{"compound": "outward migration of C at the C54-phase TiSi2(131) surface with mixed Si/Ti termination", "system": "a < b < c setting, C coverage 1.4 nm⁻², outward, lowest-energy site ≤ 2.15 Å deep → lowest-energy surface site", "method": "r²SCAN+rVV10 + harmonic transition-state theory on rescaled rev-vdW-DF2 geometries and vibrations", "remark": "not checked against measurements; a host atom moved far off its site; a lower minimum on the inner side makes the barrier from there higher; the highest saddle may be that of a move along the surface; rough, as the saddle is mainly a motion of other atoms; the saddle leads to a state with a displaced host atom", "base-10 logarithm of the rate constant in s⁻¹ at 200 °C": 9.4, "base-10 logarithm of the rate constant in s⁻¹ at 300 °C": 10.0, "base-10 logarithm of the rate constant in s⁻¹ at 400 °C": 10.4}
{"compound": "outward diffusion of B at the TiN(100) surface", "system": "1.4 B atoms/nm², from its most stable site up to 2.15 Å deep to that on the surface", "method": "RPBE + harmonic transition-state theory on rescaled rev-vdW-DF2 geometries and vibrations", "remark": "not checked against measurements; magnetic, but relaxed without spin; the highest saddle may be that of a move along the surface; the saddle leads to a state with a displaced host atom", "base-10 logarithm of the rate constant in s⁻¹ at 200 °C": 10.2, "base-10 logarithm of the rate constant in s⁻¹ at 300 °C": 10.7, "base-10 logarithm of the rate constant in s⁻¹ at 400 °C": 11.1}
{"compound": "inward migration of F at the IrSi(011) surface with Si termination", "system": "lattice parameters ordered b < a < c, most weakly bound atom from the F adlayer of 5.1 atoms nm⁻² (4 per cell), remaining adatoms untouched on the surface, moving from its lowest-energy surface site down to its lowest-energy site at 0–2.15 Å depth", "method": "RPBE + harmonic transition-state theory on rescaled rev-vdW-DF2 geometries and vibrations", "remark": "not checked against measurements; a lower route may have been missed", "base-10 logarithm of the rate constant in s⁻¹ at 200 °C": -46.9, "base-10 logarithm of the rate constant in s⁻¹ at 300 °C": -36.6, "base-10 logarithm of the rate constant in s⁻¹ at 400 °C": -29.4}
{"compound": "inward diffusion of S at the Si-terminated hexagonal MoSi2(10-11) surface", "system": "1.4 S atoms/nm², from its most stable site on the surface to that up to 2.15 Å deep", "method": "r²SCAN+rVV10 + harmonic transition-state theory on rescaled rev-vdW-DF2 geometries and vibrations", "remark": "not checked against measurements; the saddle leads to a state with a displaced host atom", "base-10 logarithm of the rate constant in s⁻¹ at 200 °C": -47.9, "base-10 logarithm of the rate constant in s⁻¹ at 300 °C": -37.4, "base-10 logarithm of the rate constant in s⁻¹ at 400 °C": -29.9}
{"compound": "P diffusion into the Mo(111) surface", "system": "1.9 phosphorus atoms per square nanometre, from its most stable site on the surface to its most stable site 2.15 to 4.3 Å down", "method": "r²SCAN+rVV10 + harmonic transition-state theory on rescaled rev-vdW-DF2 geometries and vibrations", "remark": "not checked against measurements; run without spin, though it may be magnetic; the saddle leads to a state with a displaced host atom", "base-10 logarithm of the rate constant in s⁻¹ at 200 °C": -53.9, "base-10 logarithm of the rate constant in s⁻¹ at 300 °C": -42.5, "base-10 logarithm of the rate constant in s⁻¹ at 400 °C": -34.4}
{"compound": "amorphous SiOₓ with x = 1.5 (modelled as Si44O66)", "system": "reaction Si-O + NH3 → Si-NH2 + H-O of one molecule with one Si-O bond, at one 1.63 Å bond picked for a low transition state, with the attacked Si bonded to 3 O and 1 Si, and the leaving O to 2 Si at an angle of 157° to the bond", "method": "transition-state theory on r²SCAN+rVV10", "remark": "not checked against measurements; the glass is a bond-switching model; may be several orders of magnitude too high; the highest of 2 saddles; a higher saddle may lie on the way; no tunnelling or back reaction", "log10 of the rate constant in s⁻¹ from the pre-reaction complex at 25 °C": -9.1, "lg r at 25 °C (reaction frequency r per bond in s⁻¹, gas uptake equilibrated at 1 bar)": -10.9}
{"compound": "amorphous-phase Nb2O5", "system": "reaction Nb-O + H2 → Nb-H + H-O of one molecule with one Nb-O bond, at a typical Nb–O–Nb linkage of 139°, breaking bond 1.89 Å, target Nb bonded to 7 O, leaving O to 2 Nb", "method": "transition-state theory on r²SCAN+rVV10", "remark": "not checked against measurements; a learned potential made the glass; other bonds change too; may be several orders of magnitude too high; the search is unsure in glasses with a metal; reducing the cations instead may be far more favourable; the attacked bond doesn't fully break; no tunnelling or back reaction", "log10 of the rate constant in s⁻¹ from the pre-reaction complex at 25 °C": -20.3, "lg r at 25 °C (reaction frequency r per bond in s⁻¹, gas uptake equilibrated at 1 bar)": -27.2}
{"compound": "B diffusion into the Nb(110) surface", "system": "1.6 B atoms/nm², from the lowest-energy site within 2.15 Å below the surface to the lowest-energy site at a depth of 2.15–4.3 Å", "method": "r²SCAN+rVV10 + harmonic transition-state theory on rescaled rev-vdW-DF2 geometries and vibrations", "remark": "not checked against measurements", "base-10 logarithm of the rate constant in s⁻¹ at 200 °C": -2.1, "base-10 logarithm of the rate constant in s⁻¹ at 300 °C": 0.6, "base-10 logarithm of the rate constant in s⁻¹ at 400 °C": 2.4}
{"compound": "H12Si108 model of a-Si:H with 10% H", "system": "reaction Si-H + HCl → Si-Cl + H2 of one molecule with one Si-H bond, at one typical 1.49 Å bond, attacked Si bonded to 2 H and 2 Si, leaving H bonded to 1 Si", "method": "transition-state theory on r²SCAN+rVV10", "remark": "not checked against measurements; a learned potential made the glass; may be several orders of magnitude too high; no tunnelling or back reaction", "log10 of the rate constant in s⁻¹ from the pre-reaction complex at 25 °C": 12.0}
{"compound": "inward diffusion of H at the Si/Ti-terminated TiSi(210) surface", "system": "axes b < c < a, 1.0 H atoms/nm², from its most stable site up to 2.15 Å deep to that 2.15 to 4.3 Å deep, no tunneling", "method": "r²SCAN+rVV10 + harmonic transition-state theory on rescaled rev-vdW-DF2 geometries and vibrations", "remark": "not checked against measurements", "base-10 logarithm of the rate constant in s⁻¹ at 200 °C": 3.2, "base-10 logarithm of the rate constant in s⁻¹ at 300 °C": 5.0, "base-10 logarithm of the rate constant in s⁻¹ at 400 °C": 6.2}
{"compound": "amorphous-phase Hf2Si2O5N2", "system": "reaction Hf-O + H2 → Hf-H + H-O of one molecule with one Hf-O bond, at one 2.11 Å bond picked for a low product, with the attacked Hf bonded to 4 O and 2 N, and the leaving O to 3 Hf at angles of 91° and 122° to the bond", "method": "transition-state theory on r²SCAN+rVV10", "remark": "not checked against measurements; a learned potential made the glass; the search is unsure in glasses with a metal; no tunnelling or back reaction", "log10 of the rate constant in s⁻¹ from the pre-reaction complex at 400 °C": 9.6, "lg r at 400 °C (reaction frequency r per bond in s⁻¹, gas uptake equilibrated at 1 bar)": -4.3, "log10 of the rate constant in s⁻¹ from the pre-reaction complex at 900 °C": 11.0, "lg r at 900 °C (reaction frequency r per bond in s⁻¹, gas uptake equilibrated at 1 bar)": 0.3}
{"compound": "F out-diffusion at the Co/Si-terminated CoSi(100) surface", "system": "least tightly bound of 4 adsorbed F per cell (5.1 per nm²), returning to its most stable surface site from its most stable site up to 2.15 Å below, with the others kept on the surface", "method": "BEEF-vdW + harmonic transition-state theory on rescaled rev-vdW-DF2 geometries and vibrations", "remark": "not checked against measurements; the saddle leads to a state with another adatom moved", "base-10 logarithm of the rate constant in s⁻¹ at 200 °C": 12.6, "base-10 logarithm of the rate constant in s⁻¹ at 300 °C": 12.6, "base-10 logarithm of the rate constant in s⁻¹ at 400 °C": 12.7}